Computed values

DD-PBE0 on HSE06 geometries predicts that a defect pair of a carbon vacancy and oxygen incorporated on the carbon sublattice in 4H-SiC (4H polytype, charge +1, spin 1/2, on the hexagonal site of C and the quasi-cubic site of C, about Cs symmetry, nucleus: Si with 4 C at 1.88 to 1.93 Å, 3.12 Å from the atom with the most spin, mean of 2 alike) (remark: rough, as it's sensitive to the k-mesh; the isotropic part lacks core polarization) has a ²⁹Si isotropic hyperfine coupling constant of -6.68 MHz and an anisotropic HF interaction constant b for ²⁹Si (defined by A∥ = a + 2b) of -1.04 MHz. hybrid DFT (HSE06) gives a defect pair of an interstitial oxygen atom and an interstitial hydrogen atom in Si (charge 0, spin 1/2, about Cs symmetry, nucleus: Si with 4 Si at 2.34 to 2.36 Å, 5.67 Å from the atom with the most spin) (remark: this charge is never the stable one; probably depends on the cell's size; the isotropic part lacks core polarization) a ²⁹Si isotropic hyperfine coupling constant of -23.4 MHz and an anisotropic HF interaction constant b for ²⁹Si (defined by A∥ = a + 2b) of -0.46 MHz.